Simulation summary

| Compound | System | Functional | Remark | Result |
|---|---|---|---|---|
| MnP-type NiSi(010) / 4 atomic planes of rock-salt TiN(001) / MnP-type NiSi(010) junction | listed from the bottom up, matched at 5:16:5 surface cells, strained by up to 3%, each crystal's close-packed rows turned from the last one's by 3° then 3° | r2SCAN + Landauer transport | this method missed its lab check on sharp joins of pure metals; an idealized interface; a lower structure may exist | ASR (area-specific resistance) 3.86 fΩ m²; average probability of electron reflection 68.6 %; Landauer conductance divided by cross-sectional area 0.1778 ×10¹⁵ S/m² |
| the asymmetric 52.2° grain boundary (3 -4 0)/(2 -11 10) (Σ75) in bcc Mo | - | PBEsol + Landauer transport | the same calculation in r2SCAN missed its lab check | ASR (area-specific resistance) 0.906 fΩ m²; mean electron reflection probability for incidence from the (3 -4 0) grain 52.8 %; mean electron reflection probability for incidence from the (2 -11 10) grain 52.1 %; Landauer conductance divided by cross-sectional area 0.5787 ×10¹⁵ S/m² |
| [110] asymmetric tilt GB, 45.0°, (-2 2 7)/(-5 5 3), in fcc Cu | - | PBEsol + Landauer transport | the same calculation in r2SCAN missed its lab check; a lower structure may exist; may depend on the cell's size; may not be converged | ASR (area-specific resistance) 0.171 fΩ m²; mean electron reflection probability for incidence from the (-2 2 7) grain 16.4 %; mean electron reflection probability for incidence from the (-5 5 3) grain 15.9 %; Landauer conductance divided by cross-sectional area 0.9478 ×10¹⁵ S/m² |
| hcp Ru(0001) / about 15 Å of melt-quenched TiN / hcp Ru(0001) junction | the lowest in energy of 3 small samples, listed from the bottom up, close-packed rows parallel | LAK + Landauer transport | the same calculation in r2SCAN missed its lab check on sharp joins of pure metals; a learned potential made the glass | ASR (area-specific resistance) 7.53 fΩ m²; average probability of electron reflection 92.8 %; Landauer conductance divided by cross-sectional area 0.1231 ×10¹⁵ S/m² |